Calculations on the tetragonal Ga2AsP(100) [zincblende (110)]/cubic potassium zinc fluoride (110) interface with r2SCAN+rVV10 yield a work of separation (WoS) of 0.874 J/m^2, a minimum distance across the interface d_min of 1.96 angstrom and a dipole-induced potential shift at the interface of -0.0519 eV.
With r2SCAN+rVV10, we obtain for the cubic sodium chloride (110)/rhombohedral lanthanum aluminate (11-20) interface, coincidence cell 3 a work of separation (WoS) of 1.01 J/m^2, a minimum distance across the interface d_min of 2.42 angstrom and a dipole-induced potential shift at the interface of 0.164 eV.